DFT results

A Zn atom (bonded to 4 O; 3.94 Å from the defect) at an O vacancy holding one H (charge -1; as H on metal; the missing O was bonded to 1 Ga and 3 Zn; nearest metals Zn at 2.0 Å, Ga at 2.0 Å, In at 2.1 Å, Zn at 2.8 Å and Ga at 2.9 Å) in a-InGaZnO4 obtained at a quenching rate of 3 K ps⁻¹ was studied in HSE06 on r2SCAN geometries (remark: such values missed their lab check; a learned potential made the glass; metals trap two of the electrons, and in HSE06 such forms are almost never as stable as charge +1), where its quadrupole coupling C_Q of ⁶⁷Zn equals 19.7 MHz.

LuPt2Si (lutetium platinum silicide) (Pnma) (r2SCAN-optimized geometry, lattice parameters a > b > c) was studied in LAK + Boltzmann transport with a constant relaxation time (remark: the same calculation in r2SCAN missed its lab check on Hall coefficients for a constant mean free path), where its ordinary weak-field Hall coefficient at 295 K (negative if electron-like) (field along a) equals -3.73 ×10⁻¹⁰ m³/C, its ordinary weak-field Hall coefficient at 295 K (negative if electron-like) (field along b) equals -3.35 ×10⁻¹⁰ m³/C, its ordinary weak-field Hall coefficient at 295 K (negative if electron-like) (field along c) equals -1.36 ×10⁻¹⁰ m³/C and its ordinary weak-field Hall coefficient at 295 K (negative if electron-like) (averaged over directions) equals -2.81 ×10⁻¹⁰ m³/C.

Within rev-vdW-DF2//r2SCAN+rVV10, the reaction [C3H7O]* + Mo(CO)6 → [C3H7O]Mo(CO)5* + CO at a full inhibitor layer of isopropanol (bound by iPrOH + OH* → C3H7O* + H2O; 3.6 per nm²), less one molecule per cell, on amorphous Al2O3 with 7.2 OH per nm² (1.11 nm² cell) (remark: not checked against measurements; one patch of a glass that a learned potential made; the slab has a lower form) is found to have a transition-state energy (relative to the separated reactants) of 0.90 eV, an activation barrier (from the adsorbed state) of 1.40 eV, a reaction energy (from the separated reactants to the adsorbed products) of 0.53 eV and a reaction energy (from the separated reactants to the separated products) of 0.54 eV.

An O atom (bonded to 1 In and 2 Ga; 3.11 Å from the defect) at an O vacancy (charge +2; the missing O was bonded to 3 Ga; nearest metals Ga at 2.0 Å, Ga at 2.1 Å, Ga at 2.2 Å, Ga at 2.9 Å and Ga at 3.5 Å) in amorphous In-Ga-Zn-O (In:Ga:Zn = 1:4:1) was studied in r2SCAN meta-GGA (remark: not checked against measurements; a learned potential made the glass; includes a lasting rearrangement of the glass; without the cell's charged background, about 0.2 eV higher per unit of positive charge; with the core hole its sign may differ), where its initial-state O 1s binding-energy shift (relative to its element's mean in the defect-free film) equals 0.34 eV and its initial-state O 1s binding-energy shift (relative to the same atom without the defect) equals 0.42 eV.

Within r2SCAN on r2SCAN+rVV10 geometries, one Kr atom in HfSiO4 glass (bottleneck geometry for a single cell: centre to nearest atom of the empty glass 1.94 Å, ring composition 3 Hf, 4 Si and 7 O, shortest guest–glass separation Kr···O 2.53 Å) (remark: not checked against measurements; a learned potential made the glass; bonds of the glass change) is found to have a barrier to permeation (highest point of the easiest path through the glass, relative to the free gas) of 3.04 eV and a barrier to diffusion (highest point of the easiest path through the glass, relative to the lowest site) of 2.48 eV.

Mn on Hf's site in monoclinic HfO2 (P21/c) (charge -1, spin 2, about C1 symmetry, nucleus: O with 1 Mn at 1.88 Å and 2 Hf at 2.05 to 2.12 Å, 1.88 Å from the atom with the most spin) was studied in HSE06 hybrid DFT, where its isotropic ¹⁷O hyperfine coupling a equals 1.58 MHz, its axial ¹⁷O hyperfine coupling b (A∥ = a + 2b) equals 2.34 MHz, its quadrupole coupling eQVzz/h of ¹⁷O equals -3.47 MHz, its field-gradient asymmetry η equals 0.30, its net spin on the atom (in its Voronoi cell) equals 0.004 electrons and its net s spin on the atom (in its PAW sphere) equals -0.001 electrons.

The reaction O-H* + Ta(NtBu)(NMe2)3 → O-Ta(NtBu)(NMe2)2* + HNMe2 (Ta(NtBu)(NMe2)3 = (tert-butylimido)tris(dimethylamido)tantalum) at a full inhibitor layer of (dimethylamino)trimethylsilane (bound by SiMe3(NMe2) + H* → SiC3H9* + C2H7N; 0.7 per nm²) on SiOCH model surface of methylated a-SiO2 (2.8 Si-CH3/nm², 1.4 OH/nm²) (lateral cell area: 1.45 nm²) was studied in rev-vdW-DF2//r2SCAN+rVV10 (remark: not checked against measurements; one patch of a glass that a learned potential made; the slab may have a lower form), where its transition-state energy (relative to the separated reactants) equals -0.21 eV, its activation barrier (from the adsorbed state) equals 0.65 eV, its reaction energy (from the separated reactants to the adsorbed products) equals -1.14 eV and its reaction energy (from the separated reactants to the separated products) equals -0.67 eV.

Ir(211) slab with adsorbed atomic H was studied in RPBE//rev-vdW-DF2 (remark: the same calculation in rev-vdW-DF2 missed its lab check), where its formation energy (against H2(g)) equals -0.65 eV.